First-principles data

Task: estimate the SevenNet-0 (machine-learned potential) result for ordered Si1.5Ge0.5C3 (Cm, #8).
Answer: cell volume per atom 10 A^3/atom

Task: estimate the BEEF-vdW result for Pt2Co5Ni3 (P3m1, #156).
Answer: net spin moment 1.1 μB/atom

Task: estimate the DFT-PBEsol result for LaScAl2O6 (Imm2).
Answer: conduction-band effective mass 1.59 m₀

Q: What does r2SCAN+rVV10 give for SnPb3O6 (R3)?
A: The compression modulus is 53 GPa.

Q: What does MACE-MPA-0 (machine-learned potential) give for Hf3N4 (Pnma)?
A: The compression modulus is 188 GPa.
Measurements on Hf3N4 (cubic (c-Hf3N4), I-43d) find a bulk modulus of 227 GPa.

Q: What does DFT (LDA) give for LiBa2RuO6 (Fm-3m, #225)?
A: The cell volume per atom is 12 A^3/atom.

Q: What does DFT-r2SCAN give for ordered Ta0.5Nb0.5N (P-3m1, #164)?
A: The ρ_calc is 11.59 g cm⁻³, the ⟨dNN⟩ is 2.225 Å, the a-axis length is 2.916 Å, the c-axis length is 17.63 Å and the mean distance d_avg of the 6 nearest atoms from the Nb site is 2.240 Å.

Task: estimate the DFT-r2SCAN result for Cs2KInF4 (Cm, #8).
Answer: modulus of rigidity (Hill average) 6.18 GPa, VRH-averaged elastic modulus E 16.78 GPa, Poisson's ratio (Voigt–Reuss–Hill average) 0.357, aggregate compressional wave velocity VP 2.594 km s⁻¹ and shear sound speed (polycrystalline) 1.223 km s⁻¹